Simulation summary

| Compound | Symmetry | System | Theory | Remark | Specific surface energy [J/m^2] |
|---|---|---|---|---|---|
| karrooite (Ti2MgO5) | Cmcm | (001) slab, 10.0 Å film | MACE-MPA-0 (machine-learned potential) | - | 1.11 |
| PbCdNa2(110) | F-43m | 8.0 Å film | WC | - | 0.51 |
| LaNi2P2 | I4/mmm | (100) surface, 5.9 Å film | SevenNet-l3i5 (machine-learned potential) | - | 1.01 |
| GeSi4C | Imm2 | (010) surface, 5.5 Å film | PET-OMat-S (machine-learned potential) | - | 1.33 |
| Ni3Pd2(100) | C2/m | 11.2 Å film | PET-OMat-S (machine-learned potential) | - | 1.90 |
| α′-InAg3(111) | Pm-3m | 7.2 Å film | PET-OMat-S (machine-learned potential) | - | 0.58 |
| TiGeO4(010) | Cmmm | 16.3 Å film | PET-OMAD-S (machine-learned potential) | - | 1.05 |
| Cd2HgS2Se(11-20) | P3m1 | 8.4 Å film | r2SCAN+D3(BJ) | doubtful: it includes the strain energy of another functional's geometry | 0.45 |